formula  space group  case  method  remark  result
MoFeBiYO7  Cc  -  hybrid DFT (HSE06)  -  calculated least direct gap 1.44 eV
AlMn2AgTe4  I-4  (213) facet  r2SCAN+rVV10  may be polar  surface energy 0.55 J/m²
LiCo2O4  C2/c  -  r2SCAN+U  -  bulk modulus 162 GPa
CoBi2Te5  P-3  -  r2SCAN+rVV10  -  net magnetic moment 0.00 μB per atom